First-principles data

Q: What does rev-vdW-DF2 give for a single Y adatom on graphene (remark: the same calculation in r2SCAN+rVV10 missed its lab check on barriers; assumes that the spin changes freely along the path)?
A: The hopping barrier along the easiest diffusion direction is 0.255 eV.

Q: What does DFT-LDA give for Se-substituted zinc blende ZnO (8.33% of anion sites) (Zn48O44Se4 cell at its equilibrium lattice parameters) (remark: not checked against measurements)?
A: The unit-cell parameter a is 4.572 Å.